Computed values

Crystal, System, Theory, Remark, Common logarithm of the rate coefficient for the reverse process (per second) at 250 °C, log10 of the fraction of impinging molecules that react at 250 °C
"H/Ru(0001) (θ = 1 ML, fcc hollows)", "reaction Hf(MeCp)2Me(OMe) → C14H19HfO* + H* (by C-H scission; Hf(MeCp)2Me(OMe) = methoxo(methyl)bis(methylcyclopentadienyl)hafnium), surface cell area 1.01 nm², p = 10 Pa", transition-state theory on optB88-vdW//r²SCAN+rVV10, r2SCAN+rVV10 missed its lab check on sticking probabilities; another reaction may be faster, 10.2, -12.4